When tetragonal NiFeRh2Zr8 [P4212] is calculated with DFT-r2SCAN, the a-axis lattice constant is 6.419 Å, the unit-cell parameter c is 11.19 Å, the D_calc is 7.562 g cm⁻³, the average nearest-neighbor distance is 2.742 Å, the shortest Rh–neighbor distance in the first coordination shell is 2.732 Å and the distance from Rh to its farthest first-shell neighbor is 2.883 Å. When orthorhombic Al2NiIr2Ti3Si [Amm2] is calculated with DFT-r2SCAN, the enthalpy of formation is -0.86 eV atom⁻¹. We ran DFT-PBEsol on HfAl2F8 [C2/m] (on the lattice of HfGa2F8) and found that its K0 is 43 GPa. We ran DFT-r2SCAN on tetragonal ZnBe4Te5 [I-4m2] and found that its hole effective mass (harmonic mean over directions) is 0.311 m_e and its median of the optical transition energies is 5.509 eV.